DFT results

1. InB$_5$N$_5$P (space group Amm2, No. 38): GFN1-xTB (tight binding) (remark: doubtful: it relaxed to a cell whose proportions differ from the given one's by over 8%) volume 10 Å³ per atom
2. Hf$_2$RuNi (space group P4/mmm, No. 123), (001) plane strained biaxially by -1%: DFT-PBEsol (remark: doubtful) energy relative to the unstrained cell 2.959 meV/atom
3. Sn2Se3Te, sheet: DFT (LDA) (remark: doubtful) work function 5.8 eV
4. H4MgCdO4 (space group C2/m): PBE+D3(BJ) (remark: without LO-TO splitting) highest zone-center phonon frequency 3728 cm⁻¹